Compound, Space group, Functional, Remark, Net magnetic moment [μB/atom]
SnTaO4, #15, r2SCAN, -, 0.00
full-Heusler Fe2TiGe, #225, r2SCAN, -, 0.00
Ba2BiVO6, #36, r2SCANh, -, 0.00
CsZnScTe3, Cmcm, r2SCAN, -, 0.00
AsP, #58, r2SCAN+rVV10, -, 0.00
chalcostibite CuSbS2, -, r2SCAN+rVV10, -, 0.00
MgB2C2, #60, PBEsol, -, 0.00
Zr3CN2, #164, r2SCAN, -, 0.00
SrScHf2N4, #166, r2SCAN, -, 0.00
LiInI3, #148, optB88-vdW, -, 0.00
HoIrPb, #189, r2SCAN, 4f moments left out, 0.00
CaAl2SiO6, #5, r2SCAN, -, 0.00
Ba3Ta4O12, #229, r2SCAN, -, 0.00
HfMo2O8, #126, r2SCAN, -, 0.00
LiCdInS3, #8, HSE06+D3, -, 0.00
CoNi4Sb4Te, P3m1, r2SCAN, -, 0.00
Nb2In2C, P63/mmc, r2SCAN+rVV10, -, 0.00
Sc2HfCO2, #194, r2SCAN, -, 0.00
Ni11Ge3Si3, #189, r2SCAN, -, 0.00
AcMgFe7Sc15S32, #160, r2SCAN, -, 0.07
V2Se9, #15, r2SCAN+rVV10, -, 0.00
Ge3Nb8SiTe16, #2, r2SCAN+rVV10, -, 0.00
CuMg14BS16, #8, r2SCANh, -, 0.00
Ru3Rh, P21/m, r2SCAN, -, 0.00